First-principles data

| Crystal | Space group | System | Functional | Result |
|---|---|---|---|---|
| CaBi2O6 | P-31m | (10-11) surface, ending in O over O and Bi | r²SCAN | filled surface-state level above E_v 0.47 eV; mean of the two principal surface stresses (tension positive) 0.9 N/m |
| O6PdSr2Zr | P21/c, #14 | O vacancy migration, ion charge: -2, path: the easiest | r²SCAN on a learned potential's paths | activation energy for migration 0.99 eV |